According to HISS, MoCrSb4 (Cm) has a density of states within about 0.4 eV of the Fermi level of 0.274 states/eV per atom and a largest spin moment on one atom of 3.677 μB.
At the r2SCAN-L level, MoNb2O6 (P3, #143) shows a density of states within about 0.4 eV of the Fermi level of 0.559 states/eV per atom.